DFT results

When Sr3Pd (P6322, No. 182) is calculated with r²SCAN+rVV10, the formation energy is -0.34 eV/atom.
When Fe4Co3PdB4 (Amm2, No. 38) is calculated with DFT (PBEsol), the lattice constant a is 7.092 Å, the lattice constant b is 4.252 Å, the lattice constant c is 7.116 Å, the density is 8.510 g/cm³, the mean distance to the nearest neighbour is 2.073 Å and the shortest distance from Fe to its first shell of neighbours is 2.090 Å.